Calculated properties

[rev-vdW-DF2] SiHF2 on Si-terminated Mo5Si3(110): d_min(Si–Mo), adsorbate Si to surface Mo = 2.42 Å, d_min(H–Mo), adsorbate H to surface Mo = 1.81 Å, F-Si bond length of the adsorbed species = 1.61 Å, Si-H bond length of the adsorbed species = 1.66 Å
[PBEsol] single Ru adatom at an A step (with a square microfacet) of Re(0001): step attachment energy at the ascending step edge, relative to the terrace (negative if bound to the step) = -1.205 eV
[harmonic transition-state theory on optB88-vdW//rev-vdW-DF2] the reaction MoH2Cp2* + H* → MoH2(Cp)* + CpH* on Mo(110) (remark: the same calculation in rev-vdW-DF2 missed its lab check on barriers; the saddle is only one stage's, and another may be higher; the barrier may be far too high, as the path may not begin at the reactant's lowest pose; DFT didn't follow the whole path): lg(k_rev/s⁻¹) at 300 °C, site-normalised, unit coverages = 6.6
[rev-vdW-DF2//r²SCAN+rVV10] hydroxylated α-cristobalite SiO2(101) with 4.9 single silanols per nm², reaction O-H* + ReF6 → O-ReF5* + HF (first ligand exchange), A = 1.63 nm² per surface cell (remark: not checked against measurements): reactant adsorption energy (negative if bound) = -0.27 eV, reaction energy from separated reactants to separated products = -0.28 eV, E_rxn at the most stable site found (separated products vs. separated reactants) = -0.35 eV, ΔE_rxn from the separated reactants to the adsorbed products, prior to desorption = -0.09 eV, ΔE_des of the gaseous product = -0.19 eV
[RPBE on rescaled rev-vdW-DF2 geometries] subsurface S interstitial in Pd(111), 1.7 S nm⁻², minimum-energy subsurface site no deeper than 2.15 Å (remark: the same calculation in rev-vdW-DF2 missed its lab check on pure metals; a host atom moved far off its site): E_abs (S reference: H2S(g) − H2(g), exothermic if < 0) = -0.22 eV, relative energy vs. surface S = 1.14 eV
[r²SCAN+rVV10] pristine GaP(110), reaction GeH4(g) → GeH3* + H* (dissociative adsorption; GeH3 goes to the Ga atom and H to the P atom) at two bonded surface atoms (bare Ga and bare P), in-plane supercell area of 1.25 nm²: product bond length r(Ge–Ga) for the newly formed bond = 2.42 Å, product bond length r(H–P) for the newly formed bond = 1.44 Å
[HSE06] c-indium oxide, complex formed by N on the O site and Zn on the In site, charge +1, spin 1/2, on the In site with 6 O at a mean 2.19 Å, about C1 symmetry, nucleus: N with 1 O at 1.37 Å and 2 In at 2.27 to 2.29 Å, part of the defect and with the most spin: smallest-magnitude principal value of the ¹⁴N hyperfine tensor = -1.89 MHz, principal component of A(¹⁴N) with the second-largest magnitude = -5.72 MHz, largest-magnitude principal value of the ¹⁴N hyperfine tensor = 99.6 MHz, core contribution to A_iso(¹⁴N) = -35.1 MHz
[RPBE] Zr at the coincidence interface of Ru(0001) with Ta-terminated WC-type TaN(0001), one solute atom per 1.01 nm², matched at 16:13 surface cells, rotated by 13.9°, TaN strained by 2.2% and 2.2% (remark: the same calculation in r2SCAN missed its lab check; an idealized interface, with no sites tried inside the TaN; the conductor would break within itself first): Rice-Wang change in work of separation per solute atom, solute on the Ru fracture surface (negative if embrittling) = -1.03 eV
[LDA + Kubo-Greenwood on PBEsol geometries] Al3Y (space group P63/mmc), randomly placed Al atoms on Y sites, 6.2 per 100 lattice sites, or 25% of the Y sites, atoms at rest, averaged over directions (remark: over 15% unsure, as the sampled cells differ): ρ_res = 57.4 μΩ cm, ratio of residual resistivity ρ0 to defect content = 9.2 μΩ cm per % of sites
[rev-vdW-DF2//r²SCAN+rVV10] initially bare HfN(100), after adsorbing 14.7 F per nm², reaction 1/2 F2(g) → F(surface), 0.81 nm² cell (remark: not checked against measurements; a rebuilt layer, which a real surface needn't reach; r2SCAN+rVV10's magnetism here may be an artefact): avg. reaction energy, zero to current coverage = -4.64 eV, average reaction energy from 9.8 per nm² to this coverage = -4.15 eV
[r²SCAN ΔSCF on r²SCAN+rVV10 geometries] bare (0001)-oriented β-Si3N4 surface, surface Si atom (bonded to 3 N, and to N of the adsorbate; 0.2 Å below the adsorbate-free surface's top heavy atom; one of 3 alike) beside intact adsorbed Hf(NEtMe)4, coverage = 0.67/nm2 (remark: its lab check passed, but had no case like this; the surface is metastable, as it has a lower form; partly dissociated, with a bond stretched by over 18%): Si 2p3/2 binding energy (referenced to the vacuum level of the adsorbate-free surface, calibrated to one measured line) = 107.07 eV, Si 2p3/2 chemical shift referenced to the substrate's own Si 2p3/2 line = 0.26 eV, initial-state term of ΔEB(Si 2p3/2) relative to the substrate line = 0.34 eV, core-hole screening contribution to the Si 2p3/2 BE shift relative to the substrate signal = -0.08 eV
[LAK on r²SCAN geometries] amorphous InGaO_x (In/Ga = 2/1), O atom (bonded to 3 In; 2.86 Å from the defect) at an O vacancy (charge +2; the missing O was bonded to 2 In and 1 Ga; nearest metals Ga at 2.0 Å, In at 2.2 Å, In at 2.6 Å, In at 3.0 Å and Ga at 3.4 Å) (remark: such values missed their lab check; a learned potential made the glass): ¹⁷O quadrupolar coupling constant C_Q = 3.51 MHz